Calculated properties

When Pd9AgBi2 (P4/mmm, No. 123) is calculated with r2SCAN, the states at the Fermi level per eV per atom of its element (Pd 4d) is 0.55, the states at the Fermi level per eV per atom of its element (Ag 4d) is 0.082, the states at the Fermi level per eV per atom of its element (Bi 6s) is 0.044 and the states at the Fermi level per eV per atom of its element (Bi 6p) is 0.24.